Formula, Space group, Method, DOS within ~0.2 eV of E_F [states/eV per atom]
NbV2Si6, C222, PBEsol, 0.512